DFT results

| crystal | symmetry | system | theory | result |
|---|---|---|---|---|
| LaCuIrGe2 | I-4m2 | (100) surface, 8.3 Å film | rev-vdW-DF2 | work function φ 3.7 eV |
| Pb6SSeTe4 | P1 | tin on the lead site (next to 2 S and 4 Te), 1-in-18 replacement | r2SCAN | lattice parameter a 4.503 Å; b lattice parameter 9.185 Å; lattice parameter c 10.07 Å; mean dopant-site bond length (CN = 6) 3.175 Å; relative change in volume per atom -0.099 % |